Simulation summary

When Ir(hfac)(CO)2 + AlCl3 → IrCl(CO)2 + Al(hfac)Cl2 (gas phase) (hfac: hexafluoroacetylacetonate) is calculated with r²SCAN-D4//ωB97X-D3(BJ) (remark: not checked against measurements), the TS enthalpy at 298 K relative to separated reactants (singlet pathway, step 2 of 2) is -62.6 kJ/mol.

We ran r²SCAN+rVV10 on a single Co atom adsorbed on a pseudomorphic Ir bilayer on Ru(0001) (remark: this method missed its lab check on metal adatoms; the program warned about an electronic state; the added element's arrangement is assumed) and found that its ΔE_ads from the free atom (negative = exothermic) is -4.273 eV.

When Ge-site Pd impurity at the 30-degree Shockley partial dislocation in Ge (Fd-3m, No. 227) (Burgers vector 1/6⟨112⟩, line along ⟨110⟩, glide plane (111), core structure: glide set, with its core atoms paired along the line, one defect per 16.1 Å of line) is calculated with HSE06 on r²SCAN geometries (remark: not checked against measurements; an electronic state is unsure), the ε(-1/-2) − E_VBM in the bulk is 0.65 eV.

We ran hybrid DFT (HSE06) on Hf_La–O_i in hexagonal La2O3 (charge +2, spin 1/2, about C1 symmetry, nucleus: La with 7 O at 2.35 to 2.75 Å, 2.75 Å from the atom with the most spin) and found that its net spin within the atom's Voronoi cell is -0.009 electrons, its spin-up minus spin-down p occupation in the atom's PAW sphere is -0.001 electrons, its d contribution to the site's PAW-sphere spin magnetisation is -0.004 electrons and its f component of the site's PAW-sphere spin magnetisation is -0.001 electrons.

When Ca_Ga–Va_O in beta-Ga2O3 (C2/m, No. 12) (O site with 3 Ga neighbours at a mean 1.91 Å and Ga site with 6 O neighbours at a mean 2.00 Å, magnetic moment 1 μ_B at q = +2 and 0 μ_B at q = +1, metastable configuration at q = +2) is calculated with DFT (r2SCAN) (remark: one charge would lose its carrier to a band; the host also self-traps holes; such energies were too low in their lab check), the vertical valence-band-to-defect transition energy, initial charge +2 is 0.10 eV.

We ran optB88-vdW on rev-vdW-DF2 geometries on an ordered monolayer of the carboxylic acid C3H6O2 (R-COOH → RCOO* + H*, R = ethyl, H* on a surface anion) on bare wurtzite ZnO(10-10) (remark: this kind of calculation missed its lab check) and found that its energetically most favorable coverage on a per-molecule basis (out of 2.98, 3.98 and 4.47) is 2.98 molecules/nm².

When the reaction Ti(N(CH3)2)3(Cp)* → Ti(N(CH3)2)2(Cp)* + N(CH3)2* on Si-terminated C54-TiSi2(111) precovered with 8.8 Cl per nm² (A = 1.82 nm²) is calculated with harmonic transition-state theory on RPBE//rev-vdW-DF2 (remark: the surface itself rearranges; counts from the reactant's rearranged layer; the top may be too high, as its layer is in a higher form than the reactant's; may include a further rebuilding of the surface; any barrier to entering the layer is left out; may be too fast, as any rise to the separated fragments isn't counted), the base-10 logarithm of the reaction probability per incident gas molecule at 300 °C, if not blocked by the layer is -34.6.

We ran transition-state theory on r²SCAN+rVV10 on an isolated Al adatom on Cu(110) under 1.5% biaxial tensile strain (remark: not checked against measurements; the prefactor is assumed, and may be tenfold off) and found that its exchange rate per path with a surface atom at 25 °C is 5.9e+08 s⁻¹, its exchange rate per path with a surface atom at 100 °C is 3.4e+09 s⁻¹, its exchange rate per path with a surface atom at 250 °C is 2.4e+10 s⁻¹ and its exchange rate per path with a surface atom at 400 °C is 7.3e+10 s⁻¹.

We ran r²SCAN+rVV10 with PBEsol's Born charges and ε∞ on a rutile TiO2 supercell of 12 formula units containing 1 titanium vacancy and 4 V substituting for Ti (lowest-energy configuration found, relaxed to zero stress, space group P1, ideal rutile axes with a ≤ b, single domain at 0 K and constant strain) (remark: this method missed its lab check; another form of the cell is lower in this method; the cell is polar, so this may be a frozen ferroelectric's response; undoped rutile TiO2 comes out much too soft) and found that its smallest principal static dielectric constant εs,min is 92.5, its intermediate principal static dielectric constant is 106 and its largest eigenvalue of the static dielectric tensor is 206.

When the point defect In_Hf in ferroelectric orthorhombic HfO2 (charge 0, spin 1/2, about C1 symmetry, nucleus: O with 3 Hf at 2.05 to 2.15 Å, 4.92 Å from the atom with the most spin) is calculated with hybrid DFT (HSE06) (remark: a lower, rearranged state exists; the electron may be partly the host's own), the principal component of A(¹⁷O) with the smallest absolute value is 0.70 MHz, the ¹⁷O principal hyperfine coupling constant (middle by magnitude) is 0.85 MHz, the ¹⁷O principal hyperfine coupling constant (largest in magnitude) is -11.5 MHz and the core contribution to the ¹⁷O Fermi contact term is 3.38 MHz.

We ran one-shot HSE06 on r²SCAN+rVV10 orbitals and geometries on an isolated slab with 6 metal-atom layers built from bulk P21/c Hf0.5Zr0.5O2 in the (-111) orientation (Hf and Zr on alternating planes, bare faces, 2 Sm_Hf + 1 V_O in each 44 Å² cell, dopants at the film centre) (remark: not checked against measurements; the k-mesh can miss a band edge; 4f levels left out) and found that its ionization energy of the surface with the higher vacuum level is 7.64 eV, its IP (surface with the lower vacuum level) is 7.11 eV, its higher-vacuum-level-side electron affinity is 3.01 eV, its χ (surface with lower E_vac) is 2.48 eV and its computed electronic band gap (counting any surface states) is 4.63 eV.

We ran LAK on r²SCAN geometries on a Ga atom (bonded to 4 O; 2.87 Å from the defect) at an O vacancy holding one H (charge -1; as H on metal; the missing O was bonded to 3 Ga; nearest metals Ga at 1.6 Å, Ga at 1.7 Å, Ga at 2.2 Å, Ga at 3.2 Å and Ga at 3.3 Å) in amorphous Ga-Zn oxide (Ga:Zn = 5:1) (remark: such values missed their lab check; a learned potential made the glass; metals trap two of the electrons) and found that its ⁷¹Ga NMR quadrupolar coupling parameter C_Q is 22.3 MHz.

When a ferroelectric o-phase (Pca21) ZrO2 (111) layer between two grounded Ru (0001) contacts (6 cation planes thick, hcp Ru strained to fit the film, abrupt single-domain model, polarization counted from cubic fluorite, polarized from bottom to top, with one O vacancy just under cation plane 3 from the bottom (by its place in the cubic fluorite), on a site that is fourfold in the bulk, one per 46 Å², neutral cell) is calculated with PBEsol with a finer k-mesh on r²SCAN+rVV10 geometries (remark: not checked against measurements), the uncorrected E_form per vacancy with μ set by O2 at 0 K is 5.88 eV.

We ran LAK on r²SCAN geometries on an O atom (bonded to 2 In and 2 Zn; 3.08 Å from the defect) at an O vacancy holding one H (charge -1; as H on metal; the missing O was bonded to 2 In and 2 Zn; nearest metals Zn at 1.5 Å, In at 1.7 Å, Zn at 2.1 Å, In at 2.5 Å and In at 3.5 Å) in amorphous In-Ga-Zn oxide (In:Ga:Zn = 2:1:3) (remark: such values missed their lab check; a learned potential made the glass; it may ionize in a larger cell; metals trap two of the electrons, and in HSE06 such forms are almost never as stable as charge +1; the sign means little, as η is near 1) and found that its ¹⁷O quadrupole coupling C_Q (eQV_zz/h) is 2.17 MHz.

When rock salt AlN with Sr on 8.33% of the cation sites and Hf on 8.33% of the cation sites (stress-free, one quasi-random Al40Sr4Hf4N48 cell) is calculated with r²SCAN+rVV10, the Al effective coordination number is 5.3, the average first-shell bond length of Al is 2.033 Å, the Hf effective coordination number is 5.7, the average first-shell bond length of Hf is 2.156 Å, the Sr effective coordination number is 5.9 and the average first-shell bond length of Sr is 2.368 Å.

When a Si atom (bonded to 3 O at 1.62 to 1.65 Å and 1 Ga at 2.48 Å; 1.7 Å from the defect's centre; 1.7 Å into the amorphous SiO2 from the interface at the Ga face (0001) of GaN) at an O vacancy (charge 0; 0.7 Å into the amorphous SiO2 from the interface at the Ga face (0001) of GaN) in a stack of SiO2 on the polar faces of GaN is calculated with HSE06 ΔSCF (remark: atoms' shifts narrowly missed their lab check; one small model of the interface; the frozen core made Si's shifts 12% too large in test molecules), the Si 2p BE shift vs. the same atom without the defect is -0.87 eV.